Calculated properties

Compound; System; Theory; Remark; Result
atomic C adsorbed on Si-terminated tetragonal WSi2(112) precovered with 14.5 Si per nm²; 1.24 nm² cell; rev-vdW-DF2; the search may have missed a lower arrangement of the layer; "net charge of the adsorbed species by Bader analysis -2.48 e; work-function difference between the surface with and without the adsorbate -0.14 eV; largest harmonic frequency of the adsorbed species 813 1/cm"
bare (100) surface of MgO; "band of the rock of CH3 bonded to N (the 3rd highest in wavenumber of 3 such; 2 modes per cell) at the reacting site after the step SiMe3(NMe2) → SiMe3* + NMe2*, 1.4 nm² cell"; rev-vdW-DF2; "such values missed their lab check in r2SCAN+rVV10; the product may have lower forms"; mean harmonic wavenumber weighted by IR intensity 1054 1/cm
MgF2(110) surface; ligand transfer F* + SOCl2 → Cl* + SOFCl, which hands Cl to a top Mg atom (originally bonded to 5 F), 1.58 nm² cell; RPBE//r2SCAN+rVV10; "r2SCAN+rVV10 missed its lab check on barriers; a lower path may exist"; "barrier height measured from the adsorbed state 1.08 eV; transition-state energy relative to the separated reactants 0.99 eV; backward barrier from the adsorbed product state 0.04 eV"
clean (2×1)-reconstructed Ge0.875Sn0.125(001) under −1.9% epitaxial strain, matched to Ge; reaction SiH3CH3(g) → SiH2CH3* + H* (dissociative adsorption) at the two atoms of one dimer (bare Ge and bare Ge), 2.56 nm² cell; transition-state theory on r2SCAN+rVV10; "this method missed its lab check on barriers; a lower path may exist; one random arrangement of the alloy"; "log10 of the reaction rate per free site in s⁻¹ from the gas at 1 Torr and 300 °C -0.1; log10 of the reaction rate per free site in s⁻¹ from the gas at 1 Torr and 400 °C 0.2; log10 of the reaction rate per free site in s⁻¹ from the gas at 1 Torr and 500 °C 0.5; lg(k/s⁻¹), adsorbed state → TS, at 300 °C 6.2; lg(k/s⁻¹), adsorbed state → TS, at 400 °C 7.1; lg(k/s⁻¹), adsorbed state → TS, at 500 °C 7.8"
silicon vacancy (V_Si) in the vicinity of the Si(001)-Si3N4 interface; 3.8 Å into the Si from interface 1, at a site bonded to 4 Si; TASK; "one site in one model; the defect moves or rebonds away from this site; includes a wider rearrangement of the stack; the carrier is trapped on other atoms nearby; not converged with the cell's size; the same calculation in HSE06 missed its lab check"; U_eff (q = +1) 0.21 eV
zinc-blende gallium(III) arsenide; substitutional C on the As site paired with substitutional S on the As site, charge 0, Cs symmetry, local vibrational mode: the highest of 3, mainly a stretch of Ga-C; r²SCAN; -; "fraction of the mode's kinetic energy localized on the defect's C atom 0.94; fractional contribution to the mode kinetic energy from a Ga neighbour 2.03 Å away from the C of the defect 0.04; vibration angle of the defect's C atom from a ⟨111⟩ direction 26 °"
single H atom inserted into amorphous W4N; mean over cells; r2SCAN on a learned potential's geometries; "a learned potential made the glass; too high, as those sites weren't relaxed in DFT"; median site-energy offset above the most stable site, excluding it 0.74 eV
bare monoclinic HfO2(001); F atom (bonded to 2 Hf of the surface) of reacted MoF6 (split into F4Mo (on Hf and O) and 2 × F (on Hf)), coverage 0.95 per nm²; PBEsol ΔSCF on r2SCAN+rVV10 geometries; "not checked against measurements; the surface is metastable, as it has a lower form; other products may be lower"; F 1s binding energy minus that of F bonded to Mo in gaseous MoF6 -2.84 eV
α-cristobalite SiO2(101) with 4.9 single silanols per nm²; "reaction B-O-H* + TiCl4 → B-O-TiCl3* + HCl (next cycle's ligand exchange; following O-H* + BCl3 → O-BCl2* + HCl and then O-BCl2* + H2O → O-BCl(OH)* + HCl and then O-BCl(OH)* + H2O → O-B(OH)2* + HCl; the grafted B is bonded to one O of the surface), 1.63 nm² cell"; r2SCAN+rVV10; -; "position of the slab's highest filled level on the vacuum scale following the reaction and release of any volatile product -8.04 eV; E_LUMO − E_vac of the slab after reaction, with any gaseous byproduct removed -4.50 eV; Δμz per cell (z outward, surface after the step minus surface before, any gaseous product removed) -0.42 e Å"
In2O3(111) (bixbyite, hydroxylated, bridging OH: 3.4 nm⁻²); "F atom (in F5Mo; bonded to Mo; accepting an H bond from O; one of 4 alike) of reacted MoF6 (split into F5MoO (with O from the slab, on In) and F (on In)), coverage 0.56 per nm²"; r2SCAN+rVV10; other products may be lower; "fluorine–molybdenum bond length 1.86 Å; H···acceptor distance of the hydrogen bond accepted from O 2.19 Å; height z (z = 0 at the top heavy atom of the adsorbate-free surface) 2.6 Å"
arsenic-doped Si3Ge (P-4m2) containing 3.8×10²⁰ cm⁻³ of substitutional As_Si (1.04% of that sublattice); ordered alloy, periodic array of neutral dopants, site beside 2 Si and 2 Ge, at the undoped r2SCAN lattice, site symmetry mm2, no spin-orbit coupling; r²SCAN; "the same calculation in HSE06 missed its lab check; another form is close in energy, and other methods may prefer it; the sampled k-points may miss some valleys"; "EF − E_VBM 0.836 eV; electron optical effective mass 0.441 m_0; unscreened Drude plasma energy 1.08 eV"
amorphous GaZnO_x (Ga/Zn = 1/2); "Zn atom (bonded to 4 O; 3.17 Å from the defect) at an O vacancy holding two H (charge 0; as two H on metals; the missing O was bonded to 1 Ga and 3 Zn; nearest metals Ga at 1.8 Å, Zn at 2.1 Å, Zn at 2.2 Å, Zn at 3.1 Å and Zn at 3.2 Å)"; LAK on r2SCAN geometries; "such values missed their lab check; a learned potential made the glass; includes a lasting rearrangement of the glass"; QCC C_Q for Zn-67 -20.6 MHz
cation-codoped polar orthorhombic ZrO2 containing Ga (3.12% of cation sites) and V (3.12% of cation sites); stress-free, one quasi-random Zr30GaVO64 cell, single domain, axis 1 the long one and 3 along the polarization as counted from fluorite; HSE; not checked against measurements; "second-order elastic constant C11 275 GPa; second-order elastic constant C22 383 GPa; second-order elastic constant C33 385 GPa; second-order elastic constant C23 128 GPa; second-order elastic constant C13 80 GPa; second-order elastic constant C12 108 GPa"
amorphous InZnO_x (In/Zn = 2/1); "O atom (bonded to 4 In; 3.52 Å from the defect) at an O vacancy holding two H (charge +2; as one H on metal and a hydroxyl; the missing O was bonded to 2 In and 2 Zn; nearest metals Zn at 2.2 Å, In at 2.2 Å, Zn at 2.3 Å, In at 2.6 Å and In at 2.9 Å)"; r²SCAN; "such values missed their lab check; a learned potential made the glass; includes a lasting rearrangement of the glass"; "C_Q(¹⁷O) 1.72 MHz; electric-field-gradient (EFG) asymmetry η 0.87"
clean Si0.25Ge0.75(001)-2×1; band of the Si-H stretch of SiH bonded to two Ge and Si (one mode per cell) at the reacting site after the step PH3(g) → PH2* + H* (at the two atoms of one dimer (bare Si and bare Si)), 2.5 nm² cell; rev-vdW-DF2; the product may have lower forms; ⟨d⟩ of the stretching bonds 1.505 Å
rutile (titania); substitutional Pd on the Ti site, net spin 1 μB at charge -1 and 2 μB at charge -2; HISS + one-dimensional multiphonon theory with HSE06 coupling; "depends on the cell's size; the host also self-traps holes; from an extrapolated curve; other routes probably dominate; such values missed their lab check badly, and real capture can be far faster"; hole capture cross section by direct multiphonon emission at 300 K for the defect in charge state -2 4.9e-23 cm²